DFT results

DFT-r2SCAN run on Cu₂Ni in Immm, #71, (100)-oriented surface, 5.0 Å film finished: electron work function = 4.51 eV